First-principles data

PET-OMat-S+D3(BJ) (machine-learned potential) gives ordered Ga0.5Al0.25In0.25Te0.125Se0.375S0.5 (space group No. 8) an energy of formation of -0.60 eV per atom. GGA-PBEsol predicts that Fe3CoB4 (space group No. 8) has an energy of formation of -0.44 eV per atom.